Simulation summary

- MgZn6Se6Te (R3m): DFT (r2SCAN) formation energy from the elements -0.8 eV per atom
- TiIrCu4 (F-43m, no. 216): WC formation energy from the elements -0.2 eV per atom
- AgHTe (P21/m, no. 11): DFT (PBEsol) formation energy from the elements 0.1 eV per atom
- SrLaZn2Ga2 (P-3m1, no. 164): DFT (LDA) formation energy from the elements -0.5 eV per atom
- TiHf2NbC2 (Pm, no. 6): DFT (r2SCAN) formation energy from the elements -0.7 eV per atom
- LaBiIn2O6 (Imm2, no. 44): DFT (PBEsol) formation energy from the elements -2.0 eV per atom
- NbTi3 (I4/mmm, no. 139): PET-OMAD-S (machine-learned potential) (remark: doubtful: it relaxed to a cell whose proportions differ from the given one's by over 8%) formation energy from the elements 0.1 eV per atom
- TiSn2S4Se2 (P-3m1, no. 164): DFT (LDA) (remark: doubtful: it includes the strain energy of another functional's geometry) formation energy from the elements -0.7 eV per atom
- LaPt3Al2 (P6/mmm): optB88-vdW formation energy from the elements -1.1 eV per atom
- In5NAs3Sb (R3m, no. 160): r2SCAN+SOC (remark: doubtful: it includes the strain energy of another functional's geometry) formation energy from the elements -0.1 eV per atom
- RuIr3 (Pmmm, no. 47): hybrid DFT (HSE06) (remark: doubtful: it includes the strain energy of another functional's geometry) formation energy from the elements 0.0 eV per atom
- Ag2AuTlTiO4 (P-42m, no. 111): MACE-MPA-0 (machine-learned potential) formation energy from the elements -1.0 eV per atom
- In3Ir2Ag (P4/mmm): hybrid DFT (HSE06) formation energy from the elements -0.1 eV per atom
- ZrAuCd2 (P4/mmm, no. 123): hybrid DFT (HSE06) formation energy from the elements -0.2 eV per atom
- Ga2SeS (P2/m): DFT (LDA) formation energy from the elements -0.7 eV per atom
- MgMoO4 (P21/c): hybrid DFT (HSE06) formation energy from the elements -2.3 eV per atom; vs observed: MgMoO4 (C2/m): formation enthalpy = -329.9 kcal/mol (298 K)